With RPBE//rev-vdW-DF2, we obtain for the OC(O)CC(O)CFO/Cu(111) adsorption system (remark: the same calculation in rev-vdW-DF2 missed its lab check; some starts fell apart, so it may be short-lived) a formation energy relative to H2O(g), CH4(g), HF(g) and H2(g) of 10.32 eV. With RPBE//rev-vdW-DF2, we obtain for SiHI2 adsorbed on Co/Si-terminated CoSi2(110) (remark: the same calculation in rev-vdW-DF2 missed its lab check; some starts fell apart, so it may be short-lived) a formation energy taking HI(g), SiH4(g) and H2(g) as reference states of -1.79 eV. Calculations on SiCH3 adsorbed on Si-terminated NbSi2(10-12) with RPBE//rev-vdW-DF2 (remark: the same calculation in rev-vdW-DF2 missed its lab check) yield a formation energy taking CH4(g), SiH4(g) and H2(g) as reference states of -0.13 eV. Calculations on near-interface oxygen vacancy in a-HfO2/a-InGaZnO4 (layer: amorphous InGaZnO4, distance from interface 1: 6.3 Å, bonded atoms: 2 Ga + 1 In, Fermi level: VBM of a-InGaZnO4, reference: O2 molecules) with HSE06 (remark: one site in one model; a nearby site is lower; a lower state of another sort isn't counted; not converged with the cell's size; a lower structure may be missing; not checked against measurements) yield a formation energy (q = +2) of -1.16 eV. Calculations on CHCN adsorbed on Mo(110) with RPBE//rev-vdW-DF2 (remark: the same calculation in rev-vdW-DF2 missed its lab check) yield a formation energy taking CH4(g), NH3(g) and H2(g) as reference states of 2.64 eV. With rev-vdW-DF2, we obtain for the CHCC/Ru(0001) adsorption system (remark: this method missed its lab check) a formation energy w.r.t. CH4(g) + H2(g) of 3.60 eV. With optB88-vdW//rev-vdW-DF2, we obtain for CHC adsorbed on Al-terminated RuAl(100) (remark: the same calculation in rev-vdW-DF2 missed its lab check) a formation energy w.r.t. CH4(g) + H2(g) of 3.39 eV. With HISS, we obtain for the oxygen vacancy near the interface of nitridation-treated SiO2 on the polar surfaces of 4H-SiC (5.5 Å into the amorphous SiO2 from interface 1, the Si face, (0001), of 4H-SiC against nitrided SiO2, at a site bonded to 2 Si, Fermi level at the VBM of 4H-SiC, against O2 molecules) (remark: one site in one model; not converged with the cell's size; not checked against measurements) a formation energy (q = +2) of 5.13 eV and a formation energy (q = +1) of 6.46 eV. With DD-PBE0, we obtain for a peroxide defect (q = +2) formed by hole self-trapping in amorphous In-Zn oxide with In:Zn = 1:3 (on atoms within a few Å of an O site at the top of the valence band, originally bonded to Zn at 1.91 Å, Zn at 2.06 Å, Zn at 2.08 Å, In at 2.15 Å, Fermi level at the conduction band minimum, against the perfect film) (remark: a learned potential made the glass; not checked against measurements, and a related check on crystals missed; one site in one model) a defect formation energy, q = +2 of 3.55 eV. Calculations on SiCl2CH3* on mixed Ru/Si-terminated RuSi(110) (CsCl structure) with optB88-vdW//rev-vdW-DF2 (remark: the same calculation in rev-vdW-DF2 missed its lab check) yield a formation energy relative to CH4(g), SiH4(g), HCl(g) and H2(g) of -2.96 eV. Calculations on N_O in amorphous Ga-Zn oxide (Ga:Zn = 2:1) (at an O site with original Ga–O bond lengths of 1.87, 1.90 and 1.94 Å, EF at the CBM, referenced to ½N2 and ½O2) with HSE06 (remark: a learned potential made the glass; not checked against measurements, and a related check on crystals missed; a single hole may be bound too weakly; one site in one model) yield a defect formation energy, q = 0 of 4.35 eV. With optB88-vdW//rev-vdW-DF2, we obtain for Rh(C2H4)(acac) adsorbed on Rh(211) (acac: acetylacetonate) (remark: the same calculation in rev-vdW-DF2 missed its lab check) a formation energy taking Rh(s), CH4(g), H2O(g) and H2(g) as the reference states of 4.92 eV. With RPBE//rev-vdW-DF2, we obtain for Al(CH3)Cl adsorbed on Al-terminated Al3Ti(110) (remark: the same calculation in rev-vdW-DF2 missed its lab check) a formation energy taking Al(s), CH4(g), HCl(g) and H2(g) as the reference states of -1.08 eV. With RPBE//rev-vdW-DF2, we obtain for the CH3N(CH)CH2/Ni(111) adsorption system (remark: the same calculation in rev-vdW-DF2 missed its lab check) a formation energy taking CH4(g), NH3(g) and H2(g) as reference states of 4.68 eV. With r²SCAN, we obtain for interstitial H near the interface of monoclinic HfO2(001) on amorphous SiO2 (2.3 Å into the monoclinic HfO2 from interface 2, bonded to 1 O at charge +1, bonded to 2 Hf at charge -1, Fermi level at the VBM of monoclinic HfO2, against H2 molecules) (remark: one site in one model; its depth differs with its charge; not checked against measurements) a formation energy (q = +1) of -2.86 eV and a formation energy (q = -1) of 4.13 eV. Calculations on (O2)_i in amorphous In–Ga–Zn–O (In:Ga:Zn = 3:1:1) (located by a void, where at net charge 0 it sits as triplet molecular O2, one end forming a 2.59 Å In–O bond and the other O free of metal bonds, electron chemical potential at the CBM, referred to gaseous O2) with DD-PBE0 (remark: a learned potential made the glass; not checked against measurements, and a related check on crystals missed; without dispersion; one site in one model; includes a lasting rearrangement of the glass) yield a defect formation energy, q = -1 of 0.34 eV and a defect formation energy, q = -2 of -0.16 eV. With r²SCAN, we obtain for near-interface oxygen vacancy in a-Al2O3/a-InGa3Zn2O8 (site with 1 Ga, 2 In and 1 Zn neighbors in amorphous InGa3Zn2O8, 6.3 Å away from interface 1, electron chemical potential at the a-InGa3Zn2O8 VBM, with respect to O2 molecules) (remark: one site in one model; not checked against measurements) a formation energy (q = 0) of 3.49 eV. With r2SCAN+rVV10//rev-vdW-DF2, we obtain for Me-amd adsorbed on Ni-terminated δ-Ni2Si(100) (axes b < a < c) (Me-amd: N,N'-dimethylacetamidinate) (remark: the same calculation in rev-vdW-DF2 missed its lab check) a formation energy taking CH4(g), NH3(g) and H2(g) as reference states of 3.30 eV. With DD-PBE0, we obtain for low-density a-InGaZnO4 (5.53 g/cm³) with interstitial O (EF = E_CBM, μ_O = ½E(O2), peroxide site, bond lengths at q = 0: O(1)–Ga 1.87 Å, O(1)–Zn 1.95 Å, O(2)–Zn 1.96 and 2.19 Å) (remark: a learned potential made the glass; not checked against measurements, and a related check on crystals missed; one site in one model) a defect formation energy, q = -2 of -1.87 eV. Calculations on adsorbed H atom on Si-terminated t-MoSi2(112) with optB88-vdW//rev-vdW-DF2 (remark: the same calculation in rev-vdW-DF2 missed its lab check) yield a formation energy E_f with respect to gaseous H2 of -0.54 eV. Calculations on F_O in amorphous In-Zn oxide (In:Zn = 5:1) (at an O site with original In–O bond lengths of 2.10, 2.11 and 2.15 Å, EF at the CBM, referenced to ½F2 and ½O2) with DD-PBE0 (remark: a learned potential made the glass; not checked against measurements; one site in one model; may include the glass's own relaxation) yield a defect formation energy, q = +1 of -1.33 eV. With DD-PBE0, we obtain for a substitutional chlorine impurity (Cl_O) in amorphous In-Ga-Zn-O of composition In:Ga:Zn = 2:1:2 (O site with Zn–O = 2.01 Å and In–O = 2.08, 2.19, 2.24 Å before defect formation, EF = E_CBM, chemical potentials from ½Cl2 and ½O2) (remark: a learned potential made the glass; not checked against measurements; one site in one model) a defect formation energy, q = +1 of 2.50 eV. With HISS, we obtain for N on O's site in amorphous In-Ga-Zn oxide (In:Ga:Zn = 1:4:1) (at an O site originally bonded to Ga at 1.82 Å, Ga at 1.83 Å, Zn at 2.02 Å, Fermi level at the conduction band minimum, against ½N2 and ½O2) (remark: a learned potential made the glass; not checked against measurements, and a related check on crystals missed; one site in one model) a defect formation energy, q = -1 of 3.57 eV. Calculations on the V_C (q = 0) defect in TiC (space group Fm-3m) with r²SCAN (remark: not checked against measurements) yield a formation energy relative to diamond of 0.80 eV. Calculations on a Si vacancy near the interface of HfO2 on Si(001) (1.7 Å into the Si from interface 1, the upper (001) face of Si against HfO2, at a site bonded to 4 Si, Fermi level at the VBM of Si, against Si) with HSE06 (remark: one site in one model; the carrier is trapped on other atoms nearby; not checked against measurements) yield a formation energy (q = -2) of 5.32 eV. With r²SCAN, we obtain for the N2 interstitial in amorphous In-Ga oxide with a cation ratio of In:Ga = 1:2 (site next to a void, relaxing at q = 0 to an N2 molecule with one N–In bond of 2.56 Å and no metal bond on the other N, Fermi level at the CBM, referenced to gas-phase N2) (remark: a learned potential made the glass; not checked against measurements; without dispersion; one site in one model) a defect formation energy, q = 0 of 0.95 eV. Calculations on Cl on O's site in amorphous In-Ga-Zn oxide (In:Ga:Zn = 2:3:1) (at an O site originally bonded to Ga at 1.86 Å, Zn at 2.05 Å, In at 2.10 Å, In at 2.30 Å, Fermi level at the conduction band minimum, against ½Cl2 and ½O2) with HSE06 (relaxed in HSE06) (remark: a learned potential made the glass; not checked against measurements; one site in one model; the ion has left its site, so it's more like an interstitial near a neutral vacancy) yield a defect formation energy, q = -1 of 3.24 eV. Calculations on Ti(CH3CH(CH3)O)3 adsorbed on N/Ti-terminated TiN(100) with rev-vdW-DF2 (remark: this method missed its lab check) yield a formation energy taking Ti(s), CH4(g), H2O(g) and H2(g) as the reference states of 0.75 eV. Calculations on adsorbed CHCHC on Ni–Si-terminated NiSi(010) (lattice constants ordered b < a < c) with RPBE//rev-vdW-DF2 (remark: the same calculation in rev-vdW-DF2 missed its lab check) yield a formation energy w.r.t. CH4(g) + H2(g) of 4.05 eV. Calculations on CH adsorbed on the (110) facet of Mo3Si with Si as the terminating layer with r2SCAN+rVV10//rev-vdW-DF2 (remark: the same calculation in rev-vdW-DF2 missed its lab check) yield a formation energy w.r.t. CH4(g) + H2(g) of 1.47 eV. Calculations on oxygen interstitial close to the SiO2/Si3N4 interface (2.9 Å into the amorphous Si3N4 from interface 1, bonded to 2 Si at charge +1, bonded to 2 Si at charge -2, Fermi level at the VBM of amorphous Si3N4, against O2 molecules) with r²SCAN (remark: one site in one model; includes a wider rearrangement of the stack; not checked against measurements) yield a formation energy (q = +1) of -3.29 eV and a formation energy (q = 0) of -3.36 eV. Calculations on Ir(cyclo[CH2CHCHCHCHCH])(EtCp) adsorbed on Ir(111) with RPBE//rev-vdW-DF2 (remark: the same calculation in rev-vdW-DF2 missed its lab check) yield a formation energy referenced to solid Ir and gas-phase CH4 and H2 of 15.27 eV.